DFT results

Formula; Symmetry; Case; Method; r_min(Te–Al), charge state q = +1 [Å]; Tellurium displacement from the lattice site in the +1 charge state [Å]
Al2SbAs; P-4m2; Te on As's site, an ordered alloy; HSE; 2.72; 0.00